First-principles data

| Formula | Space group | System | Theory | Remark | Result | experiment |
|---|---|---|---|---|---|---|
| zinc-blende GaP | #216 | - | DFT-PBEsol | - | computed widest band gap in the vicinity of the Fermi level 1.500 eV; computed gap between the highest occupied and lowest unoccupied levels 1.500 eV | band gap = 2.26 eV (approximate) |
| Al8As3PSb4 | R3m | - | DFT-PBEsol | - | directional harmonic mean hole mass ⟨1/m<sub>h</sub>*⟩⁻¹ 0.199 m_e; mixing energy relative to Al<sub>2</sub>AsSb and Al<sub>2</sub>PSb in the R3m structure 0.991 meV atom⁻¹ | - |
| Cu2GeTe3 | Imm2 | (100) surface, 6.4 Å film | DFT-PBEsol | - | workfunction 5.1 eV | - |
| Ca<sub>3</sub>AsCl<sub>3</sub> | #221 | Cl-site Se (Se<sub>Cl</sub>), substitution level 1/12 | MACE-MPA-0 (machine-learned potential) | - | substitution energy E<sub>sub</sub> 1.2 eV | - |
| La2CCl | R-3m | neutral Cl vacancy, 28-atom cell | DFT-PBEsol | - | electronic DOS in a window of about ±0.4 eV centered on the Fermi energy 0.467 states/eV per atom | - |
| cubic K<sub>2</sub>PtBr<sub>6</sub> (111) surface | - | slab thickness = 17.3 Å | DFT (LDA) | - | computed bandgap energy 0.9 eV | - |
| TiCrP (10-10) surface | #189 | slab thickness = 11.0 Å | DFT (LDA) | doubtful: it includes the strain energy of another functional's geometry | surface formation energy 3.0 J/m² | - |
| Ni2AsBi | P-6m2 | (11-20) surface, 3.8 Å film | DFT-PBEsol | - | workfunction 4.1 eV | - |
| Ga<sub>2</sub>AlAs<sub>3</sub> (11-20) surface | #156 | slab thickness = 10.1 Å | PBE+D3 | - | electron affinity (EA) 4.3 eV | - |
| Sn2GeSiO8 | Cmmm | Bi substituting for Sn, 1 in 4 | HSEsol | doubtful | cell spin magnetic moment 0.000 μB; largest on-site spin moment 0.000 μB | - |
| SnCuO<sub>2</sub> | #99 | - | DFT (LDA) | doubtful | density of states at the Fermi level 0.451 states/eV per atom; ⟨v<sub>F</sub>⟩ 3.224 10⁵ m/s | - |
| β-InSe | - | Se-site P (P<sub>Se</sub>), substitution level 1/16 | r²SCAN+D4 | doubtful: it includes the strain energy of another functional's geometry | substitution energy E<sub>sub</sub> 1.9 eV | - |
| Ge<sub>2</sub>SbAuTe<sub>5</sub> (11-20) surface | #156 | slab thickness = 4.3 Å | DFT-PBE | - | mean distance to the closest neighbouring atom 2.723 Å; film thickness (nucleus to nucleus) 2.291 Å; shortest interatomic distance 2.670 Å | - |
| beta-Si<sub>3</sub>N<sub>4</sub> (0001) surface | - | slab thickness = 5.9 Å | PW91 | - | computed direct gap E<sub>g</sub>,dir 2.233 eV | bulk Si3N4 (c (cubic), Fd-3m): band gap = 4.8 eV |
| S | #152 | substitutional Bi dopant (Bi<sub>S</sub>), substitution level 1/27 | HSE06@PBE | doubtful | computed widest band gap in the vicinity of the Fermi level 1.564 eV | undoped S (Fddd): band gap = 2.6 eV (300 K) |
| HfGeSe<sub>3</sub>S | - | 2D sheet | DFT (LDA) | - | electronic DOS in a window of about ±0.4 eV centered on the Fermi energy 0.261 states/eV per atom | - |
| MgZnO<sub>2</sub> (100) surface | #31 | slab thickness = 9.9 Å | CHGNet 0.3.0+D3(BJ) (machine-learned potential) | - | surface formation energy 1.3 J/m² | - |
| ordered In0.25Al0.25Ga0.5P(010) slab | Cm | 7.9 Å film | SevenNet-l3i5 (machine-learned potential) | - | surface formation energy 0.6 J/m² | - |
| C15 NbCo<sub>2</sub> | - | neutral Nb-on-Co antisite (Nb<sub>Co</sub>), supercell size: 24 atoms, chemical potential limit: Nb-rich | SevenNet-0 (machine-learned potential) | - | E<sub>f</sub> 0.4 eV | - |
| HfSnSi<sub>2</sub>O<sub>8</sub> | #82 | - | DFT-PBE | - | electron band mass 0.46 m_e | - |
| 3R-MoS<sub>2</sub> | #160 | 2D sheet, 2L | SCAN | - | directional harmonic mean hole mass ⟨1/m<sub>h</sub>*⟩⁻¹ 0.940 m_e | - |
| HfPtS4 | P2/m | sheet, 2 layers | HSE06@PBE | doubtful: the cells may differ in a second way, such as a distortion that only some of them made, so their differences needn't come from the stated change | computed direct gap E<sub>g</sub>,dir 2.101 eV | - |
| MgHgZnS<sub>3</sub> (11-20) surface | #156 | slab thickness = 4.0 Å | DFT-PBE | - | surface formation energy 0.3 J/m² | - |
| SrZrTe<sub>6</sub> | #38 | 2D sheet, 2L | PBE+D3(BJ) | - | cleavage energy E<sub>cl</sub> 0.5 J/m² | - |
| GaAlO3 | R-3 | (0001) surface, 17.9 Å film | HSE06@PBE | - | valence band maximum below the vacuum level 7.9 eV | - |
| YBiI<sub>6</sub> | #146 | 2D sheet, 2L | HSE06@PBE | - | valence band maximum below the vacuum level 7.1 eV | - |
| w-BN | P63mc | neutral B vacancy, under +1.5% of biaxial strain in the (0001) plane, 48-atom cell | DFT (LDA) | - | cell spin magnetic moment 3 μB; largest on-site spin moment 0.559 μB | - |
| MoSi2-type Au<sub>2</sub>Al | - | - | DFT-PBE | doubtful: it includes the strain energy of another functional's geometry | E<sub>f</sub> -0.3 eV atom⁻¹ | Au2Al (phase not stated): formation enthalpy = -0.361 eV/atom (298 K) |
| CoB | Pnma | (001) surface, 7.8 Å film | DFT-PBE | - | workfunction 5.1 eV | - |
| Hf<sub>5</sub>TiMo<sub>2</sub>N<sub>4</sub> | #5 | - | PET-OMAD-S (machine-learned potential) | - | Hill-averaged shear modulus G<sub>H</sub> 93.49 GPa; isotropic Young's modulus in the Voigt–Reuss–Hill (VRH) scheme 240.0 GPa; highest Γ-point phonon frequency of the simulation cell 645.6 1/cm; mixing energy relative to Ti<sub>3</sub>MoN<sub>2</sub> and Hf<sub>3</sub>MoN<sub>2</sub> in the Imm2 structure 13.34 meV atom⁻¹; isotropic Poisson ratio (VRH) 0.283; longitudinal wave speed c<sub>L</sub> in a polycrystal 5.116 km s⁻¹ | - |
| MgCd<sub>4</sub>ZnO<sub>6</sub> | #8 | - | DFT-PBE | - | E<sub>f</sub> -1.3 eV atom⁻¹ | - |
| δ′-LiAl<sub>3</sub> (111) surface | - | slab thickness = 9.3 Å | DFT-PBEsol | - | mean distance to the closest neighbouring atom 2.803 Å; film thickness (nucleus to nucleus) 7.387 Å; shortest interatomic distance 2.788 Å | - |